DFT results

CuPbAsO4 (P-1), (001) biaxial strain, ε = -1.5%
functional: PET-OMat-S (machine-learned potential)
V/N: 16.7 Å3/atom

NbMo3S8 (R3m)
functional: DFT-r2SCAN
remark: doubtful: it includes the strain energy of another functional's geometry
formation energy: -1.05 eV per atom

TiNbMo (Imma)
functional: SevenNet-0 (machine-learned potential)
remark: without LO-TO splitting
maximum zone-center phonon frequency (no LO-TO splitting): 226 1/cm

Ca2ScBiO6 (R-3)
functional: DFT-PBEsol
remark: doubtful
directionally averaged hole effective mass (harmonic mean): 1.404 m_e

Ba2SrAs2 (P-3m1)
functional: N12
remark: doubtful: the gap is so narrow that the bands may be inverted
effective mass of electrons: 0.35 m_e

rock-salt thallium bromide
functional: DFT-HSE06
remark: without LO-TO splitting
maximum zone-center phonon frequency (no LO-TO splitting): 47 1/cm
experiment: TlBr (Pm-3m): zone-centre TO phonon = 43 cm⁻¹ (table mostly at 300 K)

beryllium telluride (BeTe) (P4_2/mnm)
functional: DFT-r2SCAN
calculated energy band gap: 2.31 eV
experiment: BeTe (F-43m): band gap = 2.8 eV

In3Al2NSb4 (R3m)
functional: DFT-r2SCAN
crystal density: 5.221 g/cm3
avg. NN distance r_NN: 2.516 Å
unit-cell parameter a: 4.325 Å
c-axis lattice parameter: 52.98 Å
average distance from the Sb site to its 4 nearest neighbors: 2.729 Å